DFT results

Mo4Sn3PbO16 (space group R3) / DFT (LDA) (remark: doubtful: it includes the strain energy of another functional's geometry) / energy of mixing ΔE_mix (reference states: MoSnO4 and MoPbO4, both in space group P213): -0.761 meV/atom